DFT results

- Ba2ZnO3 (space group Immm): GLLB-SC electron band mass 0.50 m₀
- cadmium mercury zinc telluride (CdHgZn₂Te₄) (space group Cm, monoclinic): r2SCAN electron band mass 0.07 m₀
- Li₂MnSiSe₄ (space group I4̄2m, tetragonal), +2.25% biaxial strain parallel to (001), zero out-of-plane strain: PBEsol electron band mass 1.55 m₀
- PbGeSi4N8 (space group I-4): GFN1-xTB (tight binding) electron band mass 0.85 m₀
- indium gallium phosphide (In₂Ga₅P₇) (space group R3m, rhombohedral), uniaxial strain ∥ [0001]: +3%: r2SCAN electron band mass 0.10 m₀
- Rb₂GeClBr₅ (space group I4mm, tetragonal), using the Cs₂GeClBr₅ cell parameters: HSE06 electron band mass 0.52 m₀
- WMoS₃Se, 2D slab, uniaxially strained in-plane by +2%, normal to a shortest lattice vector, remaining dimensions unchanged: GFN1-xTB (tight binding) electron band mass 0.48 m₀
- AlSiO₃ (space group P3̄1m, trigonal), uniaxial strain ∥ [11̄00]: +1%: HSE06 (remark: doubtful) electron band mass 1.10 m₀
- HfS2 (space group Pca21): TPSS electron band mass 0.92 m₀
- BeZn₂SeTe₂ (space group Imm2, orthorhombic): r2SCAN electron band mass 0.40 m₀
- Mg₄HgPbSe₄Te₂ (space group Cm, monoclinic), (010) biaxial strain, ε = +1.5%: PBEsol electron band mass 0.22 m₀
- CaB₂Se₄ (space group Cccm, orthorhombic), using the CaB₂S₄ cell parameters: HSE06 electron band mass 0.39 m₀